Q: What does r2SCAN give for C interstitial at the (111) CTB in Cu (Fm-3m)?
A: The Bader charge of C at the lowest-energy site in the fault is -1.01 e, the distance between carbon and its closest atom at the energetically most favorable site in the fault is 1.907 Å, the carbon Bader net charge away from the fault (bulk-like site) is -1.01 e, the distance between C and its closest neighboring atom, far from the fault is 1.906 Å and the defect relaxation volume away from the fault, in the bulk-like region is 9.6 Å^3.

Q: What does r2SCAN on r2SCAN+rVV10 geometries give for a C atom (bonded to 3 F and C) of intact adsorbed CF3COOH on bare TiN(100) surface (coverage 0.86 per nm²) (remark: at best metastable, as a reacted form is lower)?
A: The Bader atomic charge q(C) in the electronic ground state is 1.75 e, the final-state partial charge on C from Bader analysis, including the charge of the core hole is 0.78 e and the Bader electrons gained by the adsorbate upon core-hole creation (overestimates the charge transfer) is 0.73.

Q: What does r2SCAN on r2SCAN+rVV10 geometries give for a surface C atom (bonded to 3 H and Si; 0.8 Å below the surface's top heavy atom; one of 6 alike) of silylated SiO2 (α-cristobalite, (101) face) with 2.4 –OSi(CH₃)₃ and 2.4 residual OH per nm² (remark: one of several forms of this termination)?
A: The Bader atomic charge q(C) in the electronic ground state is -0.74 e, the final-state partial charge on C from Bader analysis, including the charge of the core hole is -1.38 e and the initial-state ΔBE(C 1s) range across like atoms (max − min) is 0.21 eV.

Task: estimate the r2SCAN on r2SCAN+rVV10 geometries result for a C atom (in C2H6N; bonded to 3 H and N; 1.7 Å above the adsorbate-free surface's top heavy atom) of reacted Sn(NMe2)4 (split into C6H18N3Sn (on Si) and C2H6N (on Si)) on clean Si(100)-p(2×2) with buckled dimers (coverage 0.85 per nm²) (remark: other products may be lower).
Answer: Bader atomic charge q(C) in the electronic ground state 0.39 e, final-state partial charge on C from Bader analysis, including the charge of the core hole -0.77 e and Bader electrons gained by the adsorbate upon core-hole creation (overestimates the charge transfer) 0.17